Calculated properties

## GaAlN2 (P3m1), -2% biaxial strain in the (0001) plane
GGA-PBEsol results
conduction-band effective mass: 0.25 m_e

## Ga5InN6 (P3m1), +0.5% biaxial strain in the (0001) plane
GGA-PBE results
conduction-band effective mass: 0.11 m_e